Task: estimate the r2SCAN on r2SCAN+rVV10 geometries result for an F atom (in F5Mo; bonded to Mo, and to Zn of the surface; F-Mo 1.98 Å, F-surface Zn 2.13 Å) of reacted MoF6 (split into F5MoO (with O from the slab, on Zn) and F (on Zn)) on wurtzite ZnO(10-10) bearing 11.9 F per nm² after fluorination (adsorbed at a surface density of 0.75 × 10¹⁴ per cm²) (remark: the surface is metastable, as it has a lower form; other products may be lower).
Answer: ground-state partial charge on F from Bader analysis -0.70 e, F Bader charge (core-hole state, incl. hole charge) -0.01 e and number of electrons gained by the adsorbate on core-hole formation from Bader analysis, which overestimates the charge transfer 0.20

Task: estimate the DFT-r2SCAN result for a F_i center in hexagonal Zr (P63/mmc, hexagonal) (most stable position, F coordination: 6 Zr).
Answer: F Bader charge -0.91 e and V_Bader(F) 9.4 Å^3

Q: What does DFT-r2SCAN give for a vanadium substitutional on Si next to F at an interstitial site in 4H-SiC (4H polytype, charge 0, on the Si site with 4 C at 1.89 to 1.90 Å, atom: F with 2 Si at 1.88 Å, 1 V at 1.90 Å and 6 C at 2.26 to 2.31 Å, part of the defect)?
A: The ground-state q_Bader(F) is -0.89 e.

Q: What does r2SCAN on r2SCAN+rVV10 geometries give for an F atom (bonded to Ge of the surface; 0.7 Å above the adsorbate-free surface's top heavy atom) of reacted ClF3 (split into ClF (on H) and 2 × F (on Ge)) on H-terminated Ge(100)-(2×1) (one H per dimer atom) (adsorbed at a surface density of 0.78 × 10¹⁴ per cm²) (remark: other products may be lower)?
A: The ground-state partial charge on F from Bader analysis is -0.76 e, the F Bader charge (core-hole state, incl. hole charge) is -0.03 e and the number of electrons gained by the adsorbate on core-hole formation from Bader analysis, which overestimates the charge transfer is 0.21.

Q: What does r2SCAN on r2SCAN+rVV10 geometries give for an F atom (bonded to W; F-W 1.95 Å; one of 2 alike) of intact adsorbed WF6 on bare GaN(10-10) (coverage 1.01 per nm²) (remark: partly dissociated, with a bond stretched by over 18%)?
A: The ground-state partial charge on F from Bader analysis is -0.68 e.

Task: estimate the DFT-r2SCAN result for fluorine trapped by the tantalum vacancy in hexagonal Ta5N6 (P63/mcm, hexagonal) (most stable of the nonequivalent Ta vacancy sites, F with 2 Ta and 4 N neighbors) (remark: the real crystal is probably full of vacancies, unlike this ideal one).
Answer: F Bader charge -0.70 e and V_Bader(F) 9.3 Å^3

Task: estimate the DFT-r2SCAN result for (100) cleavage through a layer of interstitial F in cubic Mo (Im-3m, cubic) (1 F per 4 primitive in-plane unit cells (planar density 2.52 × 10¹⁴ cm⁻²), electrically neutral cell, cleaved between layers initially 1.58 Å apart, F on the relaxed fracture surface) (remark: r2SCAN probably overstates the clean faces' magnetism).
Answer: F Bader charge -0.74 e, nearest F–Mo separation 2.137 Å and signed perpendicular distance Δz of F above the outermost atom of the host 1.69 Å

Q: What does r2SCAN on r2SCAN+rVV10 geometries give for an F atom (bonded to S; one of 5 alike) of intact adsorbed SF6 on bare (-111) surface of monoclinic ZrO2 (adsorbed at a surface density of 0.75 × 10¹⁴ per cm²)?
A: The ground-state partial charge on F from Bader analysis is -0.67 e and the max–min spread in initial-state F 1s chemical shifts among like atoms is 0.14 eV.

Q: What does r2SCAN on r2SCAN+rVV10 geometries give for an F atom (bonded to 3 La of the surface) of reacted XeF2 (split into Xe (with no bond to the surface) and 2 × F (on La)) on hexagonal La2O3(0001) hydroxylated to 10.0 OH groups/nm² (adsorbed at a surface density of 0.83 × 10¹⁴ per cm²) (remark: one of several forms of this termination; the surface is metastable, as it has a lower form; other products may be lower; a little less sure, as it converged slowly)?
A: The F Bader charge (core-hole state, incl. hole charge) is -0.04 e and the number of electrons gained by the adsorbate on core-hole formation from Bader analysis, which overestimates the charge transfer is 0.19.

Task: estimate the r2SCAN on r2SCAN+rVV10 geometries result for an F atom (bonded to B; one of 2 alike) of intact adsorbed BF3 on fluorinated m-HfO2(-111) at a coverage of 18.3 F atoms nm⁻² (adsorbed at a surface density of 0.76 × 10¹⁴ per cm²) (remark: the surface is metastable, as it has a lower form; a bond of the surface opens).
Answer: ground-state partial charge on F from Bader analysis -0.82 e, F Bader charge (core-hole state, incl. hole charge) 0.02 e, number of electrons gained by the adsorbate on core-hole formation from Bader analysis, which overestimates the charge transfer 0.10 and max–min spread in initial-state F 1s chemical shifts among like atoms 0.06 eV

Task: estimate the r2SCAN on r2SCAN+rVV10 geometries result for an F atom (in F3Nb; bonded to Nb; one of 3 alike) of the adsorbed product of the step O-H* + O-NbF4* → (O)2NbF3* + HF (earlier: NbF5 monomer binds at O-H and loses F as HF) on amorphous SiO2 with a surface OH density of 4.1 nm⁻² (adsorbed at a surface density of 0.69 × 10¹⁴ per cm²) (remark: one small patch, and a learned potential made the glass; the surface is metastable, as it has a lower form; the product may have lower forms).
Answer: ground-state partial charge on F from Bader analysis -0.68 e, F Bader charge (core-hole state, incl. hole charge) 0.00 e, number of electrons gained by the adsorbate on core-hole formation from Bader analysis, which overestimates the charge transfer 0.26 and max–min spread in initial-state F 1s chemical shifts among like atoms 0.30 eV